DFT results

Compound; Symmetry; Method; Result
Ba5SrIn3; P63/mcm, #193; DFT (r2SCAN); "avg. Bader vol. (Ba) 34.7 Å^3; avg. Bader vol. (Sr) 27.4 Å^3; avg. Bader vol. (In) 60.3 Å^3"
KCd2Zn2P3; R-3m, #166; DFT (r2SCAN); "avg. Bader vol. (K) 21.1 Å^3; avg. Bader vol. (Cd) 21.1 Å^3; avg. Bader vol. (Zn) 15.5 Å^3; avg. Bader vol. (P) 28.4 Å^3"